initially clean Mo(110) with 1.2 F atoms added per nm², recoil ejection of MoF from the surface, kick along the outward normal to the group MoF as a whole with ligands that it shared with its neighbours, which has 10 Mo-Mo and 2 F-Mo bonds to the surface and whose Mo lies 1.48 Å below the highest atom, 0.84 nm² cell at 0 K; r2SCAN; mean length of its Mo-Mo bonds to the surface (before the kick) 2.87 Å; mean length of its F-Mo bonds to the surface (before the kick) 2.23 Å; Mo-F bond length within the group (before the kick) 2.32 Å; total Bader charge of the group (before the kick) -0.60 e; Bader charge of the kicked Mo (before the kick) 0.12 e; mean Bader charge of the Mo bonded to it (before the kick) 0.03 e